First-principles data

Calculations on La4SiAsS2 [P2/m] with r2SCAN+rVV10 yield a number of electrons in occupied 5d states per La atom of 2.0, a number of electrons in occupied 4f states per La atom of 0.2, a normalized first moment of the occupied La 4f projected density of states about E$_{F}$ of -2.10 eV, a number of electrons in occupied 3p states per Si atom of 3.0, a normalized first moment of the occupied Si 3p projected density of states about E$_{F}$ of -1.21 eV and a number of electrons in occupied 4s states per As atom of 1.5.
With r²SCAN, we obtain for Na2CeWN4 [Pmn21] a number of electrons in occupied 5d states per Ce atom of 1.7, a Ce 5d-band center vs. VBM (occupied states) of -2.56 eV, a number of electrons in occupied 4f states per Ce atom of 0.9, a Ce 4f-band center vs. VBM (occupied states) of -1.25 eV, a number of electrons in occupied 5d states per W atom of 3.5 and a W 5d-band center vs. VBM (occupied states) of -3.42 eV.
Calculations on Sr2H2IBr [P4mm] with r2SCAN+rVV10 yield a number of electrons in occupied 1s states per H atom of 1.7, a H 1s-band center vs. VBM (occupied states) of -1.13 eV, a number of electrons in occupied 5p states per I atom of 5.7, an I 5p-band center vs. VBM (occupied states) of -1.60 eV, a number of electrons in occupied 4p states per Br atom of 5.8 and a Br 4p-band center vs. VBM (occupied states) of -2.25 eV.
With r²SCAN, we obtain for Mg$_{2}$MoNi$_{9}$ [R3m] a number of electrons in occupied 4d states per Mo atom of 5.4, a normalized first moment of the occupied Mo 4d projected density of states about E$_{F}$ of -3.33 eV, a number of electrons in occupied 3d states per Ni atom of 8.9 and a normalized first moment of the occupied Ni 3d projected density of states about E$_{F}$ of -1.95 eV.
Calculations on Ge$_{3}$N$_{2}$Th$_{4}$ [C2/m] with r²SCAN yield a number of electrons in occupied 4p states per Ge atom of 2.9, a normalized first moment of the occupied Ge 4p projected density of states about E$_{F}$ of -1.72 eV, a number of electrons in occupied 2p states per N atom of 3.7 and a normalized first moment of the occupied N 2p projected density of states about E$_{F}$ of -3.54 eV.
With r2SCAN+rVV10, we obtain for Ba₂MnInS₅ [Cmc2₁] a number of electrons in occupied 5p states per In atom of 1.6, a number of electrons in occupied 3p states per S atom of 5.0 and a S 3p-band center vs. VBM (occupied states) of -2.05 eV.
With r²SCAN, we obtain for Ga$_{8}$Pd$_{2}$Pt [C2/m] a number of electrons in occupied 4d states per Pd atom of 9.2, a normalized first moment of the occupied Pd 4d projected density of states about E$_{F}$ of -3.95 eV, a number of electrons in occupied 5d states per Pt atom of 8.9, a normalized first moment of the occupied Pt 5d projected density of states about E$_{F}$ of -4.36 eV, a number of electrons in occupied 4s states per Ga atom of 1.1 and a normalized first moment of the occupied Ga 4s projected density of states about E$_{F}$ of -6.62 eV.
With r²SCAN, we obtain for Co$_{2}$Si [Pnma] a number of electrons in occupied 3d states per Co atom of 8.0, a normalized first moment of the occupied Co 3d projected density of states about E$_{F}$ of -2.10 eV, a number of electrons in occupied 3p states per Si atom of 3.0 and a normalized first moment of the occupied Si 3p projected density of states about E$_{F}$ of -4.82 eV.
Calculations on Bi$_{2}$F$_{8}$Pb [C2/m] with r²SCAN yield a number of electrons in occupied 6s states per Pb atom of 1.9, a Pb 6s-band center vs. VBM (occupied states) of -4.87 eV, a number of electrons in occupied 6p states per Pb atom of 0.6, a Pb 6p-band center vs. VBM (occupied states) of -3.48 eV, a number of electrons in occupied 6s states per Bi atom of 1.9 and a Bi 6s-band center vs. VBM (occupied states) of -7.13 eV.
With r²SCAN, we obtain for Sc2MgSn3 [C2/c] a number of electrons in occupied 3d states per Sc atom of 1.9, a normalized first moment of the occupied Sc 3d projected density of states about E$_{F}$ of -1.56 eV, a number of electrons in occupied 5s states per Sn atom of 1.5, a normalized first moment of the occupied Sn 5s projected density of states about E$_{F}$ of -7.27 eV, a number of electrons in occupied 5p states per Sn atom of 3.1 and a normalized first moment of the occupied Sn 5p projected density of states about E$_{F}$ of -2.60 eV.
With r²SCAN, we obtain for F$_{6}$PbTlY [P4$_{2}$nm] a number of electrons in occupied 6p states per Pb atom of 0.6, a Pb 6p-band center vs. VBM (occupied states) of -3.53 eV, a number of electrons in occupied 4d states per Y atom of 1.0, an Y 4d-band center vs. VBM (occupied states) of -3.35 eV, a number of electrons in occupied 2p states per F atom of 5.6 and a F 2p-band center vs. VBM (occupied states) of -2.78 eV.
With r²SCAN, we obtain for GaNiPt [Pnma] a number of electrons in occupied 4p states per Ga atom of 2.3 and a normalized first moment of the occupied Ga 4p projected density of states about E$_{F}$ of -4.47 eV.